Calculated properties

With HSEsol, we obtain for ScInSi2O7 [C2] (remark: doubtful: it includes the strain energy of another functional's geometry) a mixing energy relative to In2Si2O7 and Sc2Si2O7 in the C2/m structure of 3.790 meV/atom.